Simulation summary

Calculations on Ca2MgPuO6 (P21/c) with r²SCAN+U yield a theoretical band gap E_g of 1.2 eV.

With HSE06, we obtain for Cu3GaTe4 (Pmn2_1) a theoretical band gap E_g of 0.0 eV.

Calculations on CsPtSn2 (Cmcm) with HSE06 yield a theoretical band gap E_g of 0.0 eV.

With GW (G0W0@r²SCAN), we obtain for HfO2 (Pbca) a theoretical band gap E_g of 6.2 eV. When HfO2 (monoclinic, P21/c) is measured, the band gap is 5.8 eV.

With HSE06, we obtain for FrAm2F8 (C2/m) a theoretical band gap E_g of 0.1 eV.

Calculations on AgCd2GaO4 (I-42m) with HSE06 yield a theoretical band gap E_g of 1.1 eV.

Calculations on SrPd2ZnAl (I-4m2) with r²SCAN yield a theoretical band gap E_g of 0.0 eV.

With HSE06, we obtain for Rb2Tl3Br5 (C2/m) a theoretical band gap E_g of 3.4 eV.

With HSE06, we obtain for Cs4AuCl3 (Cmmm) a theoretical band gap E_g of 4.0 eV.

With HSE06, we obtain for CsBCl3 (Pnnm) a theoretical band gap E_g of 6.2 eV.

Calculations on KLiSbCl6 (P-31c) with r²SCAN+rVV10 yield a theoretical band gap E_g of 0.3 eV.

Calculations on Sr2TaNbO6 (Fm-3m) with r²SCAN yield a theoretical band gap E_g of 0.0 eV.

With HSE06, we obtain for lithium europium tetraphosphate (C2/c) a theoretical band gap E_g of 3.7 eV.

Calculations on Ni4Pd5Cu (P4/mmm) with r²SCAN yield a theoretical band gap E_g of 0.0 eV.

Calculations on CeTaO4Br (C2/m) with HSE06 yield a theoretical band gap E_g of 1.7 eV.

Calculations on Ba5Sn2As (I4/mcm) with r²SCAN yield a theoretical band gap E_g of 0.0 eV.

Calculations on CuAu-ordered GaAlN2 (P-4m2) with HSE06 yield a theoretical band gap E_g of 4.2 eV.

Calculations on C2H4AgN3S2 (P21/c) with r²SCAN+rVV10 yield a theoretical band gap E_g of 2.9 eV.

Calculations on WRe3Be8 (P3m1) with r²SCAN yield a theoretical band gap E_g of 0.0 eV.

Calculations on RbLuZnSe3 (Cmcm) with HSE06 yield a theoretical band gap E_g of 3.1 eV.

With HSE06, we obtain for Rb2AgHgF6 (Fm-3m) a theoretical band gap E_g of 0.7 eV.

With HSE06, we obtain for C14H13AgBF4N5 (P-1) a theoretical band gap E_g of 3.2 eV.

With HSE06, we obtain for Sr3ZnPtO6 (R-3c) a theoretical band gap E_g of 4.4 eV.

With r²SCAN+U+rVV10, we obtain for Cu2GeF8 (C2/m) a theoretical band gap E_g of 3.2 eV.

With HSE06, we obtain for cubic double perovskite Ba2HoOsO6 (remark: 4f levels left out) a theoretical band gap E_g of 1.9 eV.

With r²SCAN, we obtain for Cu5Zn (Cmmm) a theoretical band gap E_g of 0.0 eV.

Calculations on cadmium hydrazinium sulfate (P-1) with HSE06 yield a theoretical band gap E_g of 6.4 eV.

With r²SCAN+rVV10, we obtain for TlCdNpCl6 (P-31c) a theoretical band gap E_g of 1.9 eV.

With r²SCAN, we obtain for Pd2Cu3Au3 (Immm) a theoretical band gap E_g of 0.0 eV.

Calculations on trivanadium heptoxide (Pmmn) with r²SCAN+U+rVV10 yield a theoretical band gap E_g of 0.9 eV.

Calculations on Na3Pb2NbS6 (C2/m) with HSE06 yield a theoretical band gap E_g of 1.1 eV.

With r²SCAN, we obtain for Ba3Au4 (R-3) a theoretical band gap E_g of 0.0 eV.